Simulation summary

* gaseous Ru(acac)(CO), name: (acetylacetonato)(carbonyl)ruthenium: ωB97M-V//ωB97X-D3(BJ) (remark: not checked against measurements) vertical ionization energy 7.53 eV, adiabatic ionization energy 7.11 eV
* gaseous RhCp(C2Me2)(CO), name: (2-butyne)(carbonyl)(cyclopentadienyl)rhodium: PBE0-D3(BJ)//ωB97X-D3(BJ) (remark: not checked against measurements) vertical ionization energy 7.18 eV, adiabatic ionization energy 6.74 eV, adiabatic electron affinity (the anion is rearranged) 0.19 eV, anion vertical detachment energy (the anion is rearranged) 2.33 eV
* gaseous ReOCl, name: chlorooxorhenium: ωB97M-V//ωB97X-D3(BJ) (remark: not checked against measurements) vertical ionization energy 9.14 eV, adiabatic ionization energy 9.10 eV, vertical electron affinity 1.80 eV, adiabatic electron affinity 2.13 eV, anion vertical detachment energy 2.32 eV
* gaseous Rh(acac), name: (acetylacetonato)rhodium: B2GP-PLYP-D3(BJ)//ωB97X-D3(BJ) (remark: not checked against measurements; a ground state's spin is unsure) vertical ionization energy 7.02 eV, adiabatic ionization energy 6.88 eV, vertical electron affinity 0.77 eV, adiabatic electron affinity 0.52 eV, anion vertical detachment energy 0.54 eV
* gaseous Ir(SiH3)(CO)2, name: dicarbonyl(silyl)iridium: CCSD(T)//ωB97X-D3(BJ) (remark: not checked against measurements) vertical ionization energy 8.61 eV, adiabatic ionization energy 8.09 eV, vertical electron affinity 1.53 eV, adiabatic electron affinity 1.82 eV, anion vertical detachment energy 2.00 eV
* gaseous GaCl, name: gallium monochloride: PBE0-D3(BJ)//ωB97X-D3(BJ) vertical ionization energy 9.89 eV
* gaseous PdCl2, name: palladium dichloride: ωB97M-V//ωB97X-D3(BJ) (remark: not checked against measurements) vertical ionization energy 10.62 eV, adiabatic ionization energy 10.61 eV, vertical electron affinity 4.04 eV, adiabatic electron affinity 4.23 eV, anion vertical detachment energy 4.47 eV
* gaseous BaBr, name: barium monobromide: B2GP-PLYP-D3(BJ)//ωB97X-D3(BJ) (remark: not checked against measurements) vertical ionization energy 5.00 eV, adiabatic ionization energy 5.02 eV, vertical electron affinity 0.92 eV, adiabatic electron affinity 0.99 eV, anion vertical detachment energy 0.97 eV
* gaseous GeHBr2, name: dibromogermyl radical: ωB97M-V//ωB97X-D3(BJ) (remark: not checked against measurements) vertical ionization energy 8.94 eV, adiabatic ionization energy 7.94 eV, vertical electron affinity 2.28 eV, adiabatic electron affinity 3.15 eV, anion vertical detachment energy 3.71 eV
* gaseous IrMeCl2, name: dichloro(methyl)iridium: PBE0-D3(BJ)//ωB97X-D3(BJ) (remark: not checked against measurements) vertical ionization energy 9.23 eV, vertical electron affinity 2.47 eV, adiabatic electron affinity 2.64 eV, anion vertical detachment energy 2.79 eV
* gaseous SiCl2(OtBu), name: (tert-butoxo)dichlorosilicon: PBE0-D3(BJ)//ωB97X-D3(BJ) (remark: not checked against measurements) vertical ionization energy 8.34 eV, adiabatic ionization energy 7.02 eV, vertical electron affinity 1.20 eV, adiabatic electron affinity 2.30 eV, anion vertical detachment energy 3.26 eV
* gaseous RuMe3, name: trimethylruthenium: CCSD(T)//ωB97X-D3(BJ) (remark: not checked against measurements) vertical ionization energy 7.49 eV, adiabatic ionization energy 7.37 eV, vertical electron affinity 0.92 eV, adiabatic electron affinity 1.02 eV, anion vertical detachment energy 1.00 eV
* gaseous GaMeCl, name: chloro(methyl)gallium: PBE0-D3(BJ)//ωB97X-D3(BJ) (remark: not checked against measurements) vertical ionization energy 8.11 eV, adiabatic ionization energy 6.99 eV, vertical electron affinity 1.29 eV, adiabatic electron affinity 1.78 eV, anion vertical detachment energy 2.15 eV
* gaseous RhH(chd), name: (1,3-cyclohexadiene)hydridorhodium: PBE0-D3(BJ)//ωB97X-D3(BJ) (remark: not checked against measurements) vertical ionization energy 7.30 eV, adiabatic ionization energy (the cation is rearranged) 6.41 eV, vertical electron affinity 0.39 eV, adiabatic electron affinity 0.76 eV, anion vertical detachment energy 0.98 eV
* gaseous WSCl, name: chlorosulfidotungsten: PBE0-D3(BJ)//ωB97X-D3(BJ) (remark: not checked against measurements) vertical ionization energy 8.99 eV, adiabatic ionization energy 8.28 eV, vertical electron affinity 1.78 eV
* gaseous Ir(NH2), name: amidoiridium: PBE0-D3(BJ)//ωB97X-D3(BJ) (remark: not checked against measurements; not a one-electron transition, so may not be a spectrum's first strong band) vertical ionization energy 7.95 eV
* gaseous RuCp(allyl), name: (allyl)(cyclopentadienyl)ruthenium: r²SCAN-D4//ωB97X-D3(BJ) (remark: not checked against measurements) vertical ionization energy 6.90 eV, adiabatic ionization energy 6.59 eV, vertical electron affinity 0.35 eV, adiabatic electron affinity 0.73 eV, anion vertical detachment energy 1.06 eV
* gaseous Ga(SiH3), name: (silyl)gallium: B2GP-PLYP-D3(BJ)//ωB97X-D3(BJ) (remark: not checked against measurements) vertical ionization energy 7.63 eV, adiabatic ionization energy 7.31 eV, vertical electron affinity 0.49 eV, adiabatic electron affinity 0.57 eV, anion vertical detachment energy 0.62 eV
* gaseous ZrEt4, name: tetraethylzirconium: PBE0-D3(BJ)//ωB97X-D3(BJ) (remark: not checked against measurements) vertical ionization energy 8.18 eV, adiabatic ionization energy (the cation is rearranged) 7.05 eV, adiabatic electron affinity 0.08 eV, anion vertical detachment energy 0.60 eV
* gaseous Se(SiH3)Cl, name: chloro(silyl)selenium: r²SCAN-D4//ωB97X-D3(BJ) (remark: not checked against measurements) vertical ionization energy 9.05 eV, adiabatic ionization energy 8.84 eV, vertical electron affinity 0.71 eV, adiabatic electron affinity 2.11 eV, anion vertical detachment energy 3.47 eV
* gaseous B(iPr)Cl2, name: dichloro(isopropyl)borane: r²SCAN-D4//ωB97X-D3(BJ) (remark: this method's mean absolute error is over its lab check's limit) vertical ionization energy 10.24 eV
* gaseous Mg(SMe)2, name: bis(methanethiolato)magnesium: r²SCAN-D4//ωB97X-D3(BJ) (remark: not checked against measurements) vertical ionization energy 8.08 eV, adiabatic ionization energy 8.05 eV, vertical electron affinity 0.20 eV, adiabatic electron affinity 1.01 eV, anion vertical detachment energy 1.63 eV
* gaseous SnMe3Br, name: bromotrimethyltin: r²SCAN-D4//ωB97X-D3(BJ) (remark: not checked against measurements) vertical ionization energy 9.17 eV, adiabatic ionization energy 8.79 eV, adiabatic electron affinity 0.44 eV, anion vertical detachment energy 1.92 eV
* gaseous Zr(iPr)Cl3, name: trichloro(isopropyl)zirconium: ωB97M-V//ωB97X-D3(BJ) (remark: not checked against measurements) vertical ionization energy 9.29 eV, adiabatic ionization energy 8.49 eV, vertical electron affinity 0.67 eV, adiabatic electron affinity 1.24 eV, anion vertical detachment energy 1.80 eV